{"formula": "ordered ZnTe0.5Se0.5", "sg": "P-4m2", "xc": "r2SCAN+rVV10, averaged at 300 K", "⟨mh*⟩ [mₑ]": 0.48}
{"formula": "Na2Mg3Mo4O16", "sg": "P1", "xc": "r2SCAN, without spin-orbit coupling, averaged at 300 K, over all directions", "remark": "or more", "⟨mh*⟩ [mₑ]": 50.00}
{"formula": "Li2TiCl6", "sg": "P-31m", "xc": "r2SCAN+rVV10, averaged at 300 K", "⟨mh*⟩ [mₑ]": 1.56}
{"formula": "Ba2TiOF6", "sg": "C2/m", "xc": "r2SCAN+U+rVV10, without spin-orbit coupling, averaged at 300 K, over all directions", "remark": "or more", "⟨mh*⟩ [mₑ]": 50.00}
{"formula": "CaReN3", "sg": "C2/c", "xc": "r2SCAN, averaged at 300 K, over all directions", "⟨mh*⟩ [mₑ]": 3.17}
{"formula": "Ba2ZnTeO6", "sg": "C2/m", "xc": "r2SCAN, without spin-orbit coupling, averaged at 300 K, over all directions", "⟨mh*⟩ [mₑ]": 2.41}
{"formula": "cubic SrSnO3", "sg": "Pm-3m", "xc": "r2SCAN, averaged at 300 K, over all directions", "⟨mh*⟩ [mₑ]": 1.87}
{"formula": "Sr2Sn3O8", "sg": "P63mc", "xc": "r2SCAN, averaged at 300 K, over all directions", "⟨mh*⟩ [mₑ]": 8.33}
{"formula": "Hg3BeSe4", "sg": "I-42m", "xc": "r2SCAN+rVV10, averaged at 300 K", "⟨mh*⟩ [mₑ]": 0.57}
{"formula": "Sc3In5O12", "sg": "Ia-3d", "xc": "r2SCAN, averaged at 300 K, over all directions", "⟨mh*⟩ [mₑ]": 3.71}
{"formula": "ordered CdTe0.8Se0.2", "sg": "P3m1", "xc": "r2SCAN+rVV10, without spin-orbit coupling, averaged at 300 K, over all directions", "⟨mh*⟩ [mₑ]": 0.94}
{"formula": "w-aluminum nitride", "xc": "r2SCAN, averaged at 300 K, over all directions", "⟨mh*⟩ [mₑ]": 1.02}
{"formula": "cesium silver antimony bromide double perovskite", "sg": "Fm-3m", "xc": "r2SCAN+rVV10, averaged at 300 K", "⟨mh*⟩ [mₑ]": 0.36}
{"formula": "CaMoN3", "sg": "C2/m", "xc": "r2SCAN, averaged at 300 K, over all directions", "⟨mh*⟩ [mₑ]": 2.65}
{"formula": "Lu2Zr2O7", "sg": "C2/m", "xc": "r2SCAN, averaged at 300 K, over all directions", "⟨mh*⟩ [mₑ]": 3.06}
{"formula": "Li2ZrCl6", "sg": "P-31m", "xc": "r2SCAN+rVV10, averaged at 300 K", "⟨mh*⟩ [mₑ]": 1.70}